Computed values

Within r²SCAN+SOC, Ta substituting for W (site 2 of 3) in V6W5Mo in C2/m (1 in 10) (remark: doubtful: it includes the strain energy of another functional's geometry) is found to have a substitutional energy of 0.21 eV. Within HSE06 hybrid DFT, P substituting for Sb in KB2SbO6 in R-3 (1 in 4) is found to have a unit-cell edge length a of 4.791 angstrom, a c-axis lattice parameter of 18.45 angstrom, an average nearest-neighbor distance at the 6-coordinate dopant site of 1.717 angstrom and a lattice volume change on a per-atom basis of -3.749 %. Within r2SCAN meta-GGA, a substitutional magnesium impurity at the aluminum site (MgAl) (site 3 of 3) in indium gallium aluminum nitride InGa4Al3N8 in Cm (1 in 9) (remark: doubtful: the moment doesn't fit the electron count, so bands are partly filled on this k-mesh) is found to have a total spin magnetic moment of the cell of 0.741 μB and a maximum spin magnetic moment on a single atom of 0.091 μB. Within DFT (PBEsol), the (1 0 0) surface plane of palladium indium arsenide Pd3In2As in Cmc2_1 (17.4 Å film) (remark: doubtful: the cells may differ in a second way, such as a distortion that only some of them made, so their differences needn't come from the stated change) is found to have a workfunction of 4.20 eV. Within optB86b-vdW+U, CNiO5 in P1 (remark: doubtful: the run may have ended in a false, metastable or unconverged electronic or spin state) is found to have a maximum spin magnetic moment on a single atom of 1.615 μB. Within r2SCAN meta-GGA, the intermetallic Ta8Pd(1 0 0) surface in I4/mmm (14.4 Å film) is found to have a nearest-neighbor distance averaged over all atoms of 2.795 angstrom, a geometric slab thickness excluding atomic radii of 12.71 angstrom and a minimum nearest-neighbour distance of 2.757 angstrom. A substitutional germanium impurity at the indium site (GeIn) in blue gold (AuIn2) (1 in 16) was studied in HSE06 hybrid DFT, where its electronic density of states near the Fermi level (within about 0.4 eV) equals 0.296 states/eV per atom. The (100) surface of Cd2HgSSe2 in I-4m2 (6.4 Å film) was studied in HSE06 hybrid DFT, where its calculated direct band gap equals 1.966 eV. Within HSE06 hybrid DFT, the intermetallic Zr4CoGa(1 0 1) surface in P4/mcc (4.1 Å film) is found to have a workfunction of 3.62 eV. Sn substituting for Al (next to 4 Pt) in Pt2CuAl3 in P-4m2 (1 in 12) was studied in r²SCAN+rVV10 (remark: doubtful: it includes the strain energy of another functional's geometry), where its substitutional energy equals 0.93 eV. Within DFT (PBEsol), the gadolinium nickel germanide GdNi4Ge in Cmmm is found to have a unit-cell edge length a of 4.989 angstrom, a b-axis length of 8.276 angstrom, a c-axis lattice parameter of 3.961 angstrom, a volumetric mass density of 9.436 g/cm^3, a nearest-neighbor distance averaged over all atoms of 2.471 angstrom and an average distance between Ge and its 8 nearest neighbours of 2.413 angstrom. A substitutional oxygen impurity at the nitrogen site (ON) (site 2 of 2) in B5N4P in Imm2 (1 in 20) was studied in r2SCAN meta-GGA, where its substitutional energy equals 1.37 eV. Within r²SCAN+D3(BJ)+SOC, the zirconium bismuth arsenide Zr6Bi2As in P31m is found to have an electronic density of states near the Fermi level (within about 0.4 eV) of 0.758 states/eV per atom. the intermetallic HfZr4Ag(1 1 0) surface in P4/mmm (4.4 Å film) was studied in HSE06 hybrid DFT, where its calculated Eg equals 0.00 eV. the intermetallic FePt2Ni2(11-20) surface in R3m (5.3 Å film) was studied in optB88-vdW (remark: doubtful: it includes the strain energy of another functional's geometry), where its surface energy equals 2.41 J m-2. Within r2SCAN meta-GGA, HfSiC2 in P63mc (remark: doubtful) is found to have a ΔEf of -0.23 eV per atom. Within rVV10, Br3Cd4I5 in Pm (remark: doubtful: it relaxed to a cell whose proportions differ from the given one's by over 8%) is found to have an atomic volume of 34.0 A^3/atom. the intermetallic Ta2RuAl3(10-10) surface in P6_3/mmc (4.4 Å film) was studied in r²SCAN+SOC (remark: doubtful: it includes the strain energy of another functional's geometry), where its surface energy equals 2.14 J m-2. W substituting for In in chalcopyrite AgInS2 in I-42d (1 in 8) was studied in r2SCAN meta-GGA, where its total spin magnetic moment of the cell equals 1.071 μB and its maximum spin magnetic moment on a single atom equals 0.745 μB. The (001) surface of WCr2 in I4/mmm (4.4 Å film) was studied in DFT (PBEsol), where its nearest-neighbor distance averaged over all atoms equals 2.569 angstrom, its geometric slab thickness excluding atomic radii equals 3.006 angstrom and its minimum nearest-neighbour distance equals 2.569 angstrom. The (0 0 1) surface plane of manganese aluminum germanide MnAl2Ge in Cmcm (3.9 Å film) was studied in DFT-LDA, where its magnetization M equals 0.11 μ_B/atom. Within r²SCAN+D3(BJ), the hafnium titanium telluride Hf2TiTe9 in P-1 is found to have a ΔEf of -0.68 eV per atom. phosphonium bromide (PH4Br) in P4/nmm was studied in PBEsol+D3(BJ), where its hole effective mass (harmonic mean over directions) equals 2.307 mₑ. the intermetallic NbNi4Al5(1 0 1) surface in P4/mmm (8.4 Å film) was studied in MS0 (remark: doubtful: it includes the strain energy of another functional's geometry), where its surface energy equals 2.49 J m-2.